Calculated properties

Within r²SCAN+rVV10, a surface Co atom (bonded to 9 Co, and to S of the adsorbate; level with the adsorbate-free surface's top heavy atom) beside reacted thiophene (rearranged) on pristine Co(0001) (θ = 1.19 nm⁻²) (remark: other products may be lower) is found to have a min. Co-Co bond distance of 2.40 Å, a longest Co–Co bond of 2.57 Å and a Co(surface)-S(adsorbate) bond distance of 2.18 Å.